Calculated properties

- NaY₂AgSe₄ (P2/m): HSE12s calculated widest gap near the Fermi level 2.589 eV, calculated gap between filled and empty levels 2.589 eV
- Rb₂LaBiS₄ (P2/m): LDA calculated widest gap near the Fermi level 1.871 eV, calculated gap between filled and empty levels 1.871 eV
- half-Heusler TiIrAs, Sb at the As position (SbAs), 1 out of 16: GGA-PBEsol calculated widest gap near the Fermi level 0.876 eV, calculated gap between filled and empty levels 0.876 eV
- MgHgSi₂P₄ (I4̄), Ag at the Mg position (AgMg), 1 out of 8: GGA-PBEsol (remark: doubtful: the moment doesn't fit the electron count, so bands are partly filled on this k-mesh) calculated widest gap near the Fermi level 1.121 eV, calculated gap between filled and empty levels 0.000 eV
- CsCr₅S₈ (C2/m), neutral He in an interstitial position (Heᵢ), 28-atom simulation cell: SOGGA (remark: not the ground state) calculated widest gap near the Fermi level 0.318 eV, calculated gap between filled and empty levels 0.318 eV
- FeCuO3 (R-3): HSE06 (remark: not the ground state) calculated widest gap near the Fermi level 0.353 eV, calculated gap between filled and empty levels 0.353 eV, largest spin moment on one atom 1.373 μB
- YbAl3B4O12 (R32), neutral B vacancy (site 2 of 2), 40-atom cell: HSEsol (remark: 4f levels left out; 4f moments left out) calculated widest gap near the Fermi level 3.827 eV, calculated gap between filled and empty levels 2.133 eV, net spin moment of the cell 3 μB, largest spin moment on one atom 0.805 μB
- NaBeP (P6̄m2), Au at the Be position (AuBe), 1 out of 12: TPSS calculated widest gap near the Fermi level 0.645 eV, calculated gap between filled and empty levels 0.000 eV